First-principles data

## SbGaSe₂Te in Cm, (100) plane strained biaxially by +1%
PBE+D3(BJ) results
distance from antimony to the furthest atom in its first coordination sphere: 3.075 Å
out-of-plane strain ε⊥ for the (100) orientation: -1.240 %

## Pt₂GaSb in Pmn2₁, (001) plane strained biaxially by +2.4%
PBEsol results
distance from antimony to the furthest atom in its first coordination sphere: 2.871 Å
out-of-plane strain ε⊥ for the (001) orientation: -3.019 %

## CaHfAl₅Sb₅ in Cm, (010) plane strained biaxially by +1%
PBEsol results
distance from antimony to the furthest atom in its first coordination sphere: 3.675 Å
out-of-plane strain ε⊥ for the (010) orientation: -0.906 %

## ordered Sn₀.₅Ge₀.₅Sb₂Se₄ in Cm, +0.5% uniaxial strain parallel to [100]
PBE results
distance from antimony to the furthest atom in its first coordination sphere: 3.435 Å
mean lateral strain ε_lat: -0.162 %

## Al₃As₂Sb in Imm2, +1.6% uniaxial strain parallel to [100]
PBEsol results
distance from antimony to the furthest atom in its first coordination sphere: 2.659 Å
mean lateral strain ε_lat: -0.420 %

## ordered In₀.₅Al₀.₅P₀.₅Sb₀.₅ in Pmm2, (001) plane strained biaxially by +1%
PBE results
distance from antimony to the furthest atom in its first coordination sphere: 2.795 Å
out-of-plane strain ε⊥ for the (001) orientation: -1.033 %

## BaZrSb₆ in C2/m, (001) plane strained biaxially by +1.2%
PBE results
distance from antimony to the furthest atom in its first coordination sphere: 3.073 Å
out-of-plane strain ε⊥ for the (001) orientation: -1.286 %

## Sb₂S₃ in C2/m, (001) plane strained biaxially by -1.5%
PBE+D3(BJ) results
distance from antimony to the furthest atom in its first coordination sphere: 2.848 Å
out-of-plane strain ε⊥ for the (001) orientation: 1.889 %

## InGa3As2Sb2 in Pm, -3% biaxial strain in the (001) plane
PBEsol results
distance from antimony to the furthest atom in its first coordination sphere: 2.772 Å
out-of-plane strain ε⊥ for the (001) orientation: 2.054 %

## ordered InAs₀.₁₂₅P₀.₁₂₅Sb₀.₇₅ in Imm2, -0.75% uniaxial strain parallel to [100]
r²SCAN results
distance from antimony to the furthest atom in its first coordination sphere: 2.857 Å
mean lateral strain ε_lat: 0.201 %

## CrSb₂ in Fdd2, (010) plane strained biaxially by +3%
PBE results
distance from antimony to the furthest atom in its first coordination sphere: 2.932 Å
out-of-plane strain ε⊥ for the (010) orientation: -1.427 %

## InGa₂As₂Sb in Imm2, (001) plane strained biaxially by +2%
PBEsol results
distance from antimony to the furthest atom in its first coordination sphere: 2.771 Å
out-of-plane strain ε⊥ for the (001) orientation: -1.973 %